First-principles data

| formula | space group | functional | result |
|---|---|---|---|
| tetragonal Mn-V-Al compound Mn2VAl | P4/mmm, no. 123 | r2SCAN | interband ε2 (3 eV) 20; interband ε2 (5 eV) 9.2 |
| tetragonal La-Mg-Ir compound La2MgIr2 | P4/mbm, no. 127 | r2SCAN | unscreened plasma energy of free electrons 2.15 eV; least unscreened plasma energy over polarisations 1.44 eV; lowest plasmon 11.50 eV; sunlight absorbed by an opaque piece 42 %; daylight through a 10 nm film 17 %; width of hyperbolic range 0.00 eV |
| LaTiIr2Zn | I-4m2 | r2SCAN | field gradient Vzz (La) 8.35 ×10²¹ V/m²; field gradient's asymmetry (La) 0.00; quadrupole coupling size (La) 41.6 MHz; highest NQR line (La) 8.92 MHz; field gradient Vzz (Ti) 0.75 ×10²¹ V/m²; field gradient's asymmetry (Ti) 0.00 |
| orthorhombic Y-Ru-In compound Y6Ru5In | Cmmm, no. 65 | r2SCAN | nearest neighbours (Y–Ru) 2.89 Å; nearest neighbours (Y–In) 3.06 Å |
| Sr3Au7Ge4 | Imm2 | r2SCAN | plasma frequency 3.51 eV; rms Fermi velocity 6.04 ×10⁵ m/s; resistivity times mean free path 25.2 ×10⁻¹⁶ Ω m²; lowest plasma frequency 2.86 eV; highest plasma frequency 4.42 eV; resistivity times mean free path along best axis 16.5 ×10⁻¹⁶ Ω m² |
| rhombohedral TiVP3O12 | R3c, no. 161 | r2SCAN | formation energy -2.55 eV per atom |
| monoclinic cobalt indium tantalum sulfide CoInTaS3 | P21/m, no. 11 | r2SCAN | quadrupole coupling size (In) 64.1 MHz; highest NQR line (In) 9.85 MHz; field gradient Vzz (Ta) -9.89 ×10²¹ V/m²; field gradient's asymmetry (Ta) 0.43; quadrupole coupling size (Ta) 758 MHz; highest NQR line (Ta) 159 MHz |
| ErCo4B | P6/mmm | r2SCAN | field gradient Vzz (B) -0.53 ×10²¹ V/m²; field gradient's asymmetry (B) 0.42; quadrupole coupling size (B) 0.521 MHz; highest NQR line (B) 0.268 MHz |
| trigonal FeYSbO6 | P312, no. 149 | r2SCAN+U | site moments (Fe) 3.38 μB |
| TiMnRh2 | P4/mmm | r2SCAN | largest spin moment within a sphere 4.07 μB |
| YRu2Ga2 | I4/mmm | r2SCAN | width of hyperbolic range 0.00 eV; mean interband ε2 from 800 to 2500 nm 31 |
| orthorhombic Pt-Ga-Al compound PtGa2Al6 | Immm, no. 71 | r2SCAN | resistivity times mean free path along worst axis 26.8 ×10⁻¹⁶ Ω m² |
| cubic palladium bismuth antimonide Pd4BiSb12 | Im-3, no. 204 | r2SCAN+rVV10 | nearest neighbours (Pd–Sb) 2.69 Å; nearest neighbours (Bi–Sb) 3.54 Å |
| rhombohedral hafnium tantalum carbide Hf3TaC4 | R-3m, no. 166 | r2SCAN | interband ε2 (0.5 eV) 31; interband ε2 (0.75 eV) 15; interband ε2 (1 eV) 11; interband ε2 (1.25 eV) 9.0; interband ε2 (1.5 eV) 7.0; interband ε2 (2 eV) 9.9 |
| hexagonal yttrium ruthenium silicide YRu3Si2 | P6/mmm, no. 191 | r2SCAN | magnetisation 0.12 T; spin polarisation at Fermi level -22 % |
| orthorhombic Cu-Au compound Cu4Au3 | Immm, no. 71 | r2SCAN | electrons per atom (filled shells, Cu 3d) 9.8; band centre from the Fermi level (filled shells, Cu 3d) -2.59 eV; electrons per atom (filled shells, Au 5d) 9.7; band centre from the Fermi level (filled shells, Au 5d) -4.96 eV |
| Sc7Rh2Se2 | Imm2 | r2SCAN | nearest neighbours (Sc–Rh) 2.60 Å; nearest neighbours (Sc–Se) 2.77 Å |
| orthorhombic Li-Ir-Be compound LiIr5Be6 | Immm, no. 71 | r2SCAN | plasma frequency 5.54 eV; rms Fermi velocity 6.71 ×10⁵ m/s; resistivity times mean free path 11.6 ×10⁻¹⁶ Ω m²; lowest plasma frequency 4.72 eV; highest plasma frequency 6.52 eV; resistivity times mean free path along best axis 8.86 ×10⁻¹⁶ Ω m² |
| trigonal Ba-Pd-Pt-In compound Ba6PdPtIn | P312, no. 149 | r2SCAN | shear modulus 7.4 GPa; Young's modulus 19.6 GPa; Poisson ratio 0.32; density 4.70 g/cm³; hydrostatic bulk modulus 17.6 GPa; universal anisotropy index 0.58 |
| monoclinic strontium thorium hafnium phosphide Sr2ThHfP4 | P2/m, no. 10 | r2SCAN+rVV10 | interband ε2 (3 eV) 6.4; interband ε2 (5 eV) 8.3 |
| tetragonal Y-Sc-In compound Y12ScIn3 | P4/mmm, no. 123 | r2SCAN | nearest neighbours (Y–Y) 3.44 Å; nearest neighbours (Y–In) 3.45 Å; nearest neighbours (Y–Sc) 3.45 Å |
| Ag3SiS4 | Pmn21 | r2SCAN | electrons per atom (filled shells, Ag 4d) 9.8; band centre from the Fermi level (filled shells, Ag 4d) -3.23 eV; electrons per atom (filled shells, Si 3p) 2.2; electrons per atom (filled shells, S 3p) 4.8; band centre from the Fermi level (filled shells, S 3p) -3.00 eV |
| orthorhombic nickel uranium selenide NiUSe3 | Pnma, no. 62 | r2SCAN | band centre from the Fermi level (filled shells, Se 4p) -3.35 eV |
| cubic barium indium protactinium oxide Ba2InPaO6 | Fm-3m, no. 225 | r2SCAN | energy above hull 0.0 meV/atom; cohesive energy 6.13 eV/atom; density 7.39 g/cm³; formation energy with spin-orbit coupling -3.150 eV/atom |